DFT results

Q: What does r²SCAN give for a free-standing 1.16 nm thick (100) film of Ir [Fm-3m] (6 atomic layers, with 6.7 N atoms/nm² adsorbed in an ordered layer on the top face, 300 K, current along [001]) (remark: not checked against measurements; the adsorbed layer is unstable against desorbing as molecules)?
A: The Sharvin conductance per unit width is 20.1 G₀/nm, the ballistic conductance per unit cross-sectional area is 1.35 ×10¹⁵ S/m², the ballistic conductance per area normalized to the bulk value is 0.668, the (σ/τ)/(σ/τ)_bulk at equal constant τ is 0.407 and the ballistic conductance normalized to the clean-film value in the same crystallographic direction is 0.779.